crystal  system  theory  shortest bond from adsorbate C to surface Ru [Å]  longest C-C bond length within the adsorbate [Å]
Hdmpd adsorbed on Ru(10-15)  Hdmpd: 2,4-dimethyl-1,3-pentadiene  rev-vdW-DF2  2.14  1.52